Simulation summary

## the reaction Ru(cyclo[CH2CHCHCHCHCH])(C6H6)* → Ru(C6H6)* + cyclo[CH2CHCHCHCHCH]* on Ru(10-15)
rev-vdW-DF2 results
TS Ru···C distance (bond cleavage): 3.14 Å
imaginary frequency of the transition state (magnitude, rigid slab): 94 cm^-1
net charge on the adsorbate at the saddle point (Bader partitioning): -0.60 e
ZPVE correction to the forward barrier height: 0.03 eV